Calculated properties

Crystal & Space group & System & Functional & Remark & Formation energy E_f [eV] \\
\hline
Fe11Co5 & P4/mmm & neutral V_Fe (site 1 of 4), 32-atom cell, Fe-rich growth conditions & r2SCAN & - & 1.98 \\
TaV5C6 & C2/m & neutral v_C (site 2 of 2), pure-element reservoirs, 36-atom supercell & PET-OMAD-S (machine-learned potential) & - & -0.54 \\
Hf3Ta2C5 & C2/m & neutral Hf vacancy (site 1 of 2), 30-atom cell, from the pure elements & r2SCAN & - & 6.36 \\
Ni3Cu4 & I4/mmm & neutral H_i, 35-atom cell, Cu-rich growth conditions & r2SCAN & - & 0.11 \\
ZrPdIn5 & P4/mmm & neutral V_Pd, pure-element reservoirs, 28-atom supercell & PBEsol & - & 1.43 \\
Ag3Ni3TeO8 & C2/m & neutral V_Ag (site 2 of 2), pure-element reservoirs, 30-atom supercell & r2SCAN & - & 0.55 \\
ordered Sr0.5Ca0.5Ag & Pmma & neutral V_Ag (next to 2 Ag, 6 Ca and 1 Sr), pure-element reservoirs, 32-atom supercell & LDA & doubtful: it includes the strain energy of another functional's geometry & 1.06 \\
HfRhP & P31m & neutral V_P (next to 6 Hf and 3 Rh), pure-element reservoirs, 27-atom supercell & r2SCAN & - & 4.19 \\
Zr6AuBi2 & P31m & neutral Au_Zr (11-fold site), pure-element reservoirs, 27-atom supercell & SG4 & doubtful: it includes the strain energy of another functional's geometry & 1.41 \\
Mg4LaCu & P-62m & neutral V_La, pure-element reservoirs, 54-atom supercell & PBEsol & - & 2.61 \\
YRh4Ga2Al & R-3m & neutral V_Rh (14-fold site), pure-element reservoirs, 32-atom supercell & SevenNet-l3i5 (machine-learned potential) & - & 1.47 \\
Y2Ir4GeSi3 & P-4m2 & neutral V_Ir (site 1 of 3), pure-element reservoirs, 30-atom supercell & r2SCAN+SOC & doubtful: it includes the strain energy of another functional's geometry & 2.48 \\